Simulation summary

Task: estimate the rev-vdW-DF2 result for a 6-layer WS2 film with AbA CaC AbA CaC AbA BcB layer stacking (bottom-up stacking notation, uppercase anions) (remark: not checked against measurements).
Answer: site-averaged electrostatic potential difference φ_2 − φ_1 (layers indexed bottom to top) 68.4 mV, site-averaged electrostatic potential difference φ_3 − φ_2 (layers indexed bottom to top) -59.8 mV, site-averaged electrostatic potential difference φ_4 − φ_3 (layers indexed bottom to top) 59.9 mV, site-averaged electrostatic potential difference φ_5 − φ_4 (layers indexed bottom to top) -60.8 mV and site-averaged electrostatic potential difference φ_6 − φ_5 (layers indexed bottom to top) -68.8 mV

Task: estimate the optB86b-vdW result for a 4-layer stack of GaS in AbbA BccB AbbA BaaB stacking (sites lettered from the bottom, anions in capitals) (remark: not checked against measurements).
Answer: site-averaged electrostatic potential difference φ_2 − φ_1 (layers indexed bottom to top) -8.2 mV, site-averaged electrostatic potential difference φ_3 − φ_2 (layers indexed bottom to top) 16.0 mV and site-averaged electrostatic potential difference φ_4 − φ_3 (layers indexed bottom to top) -6.8 mV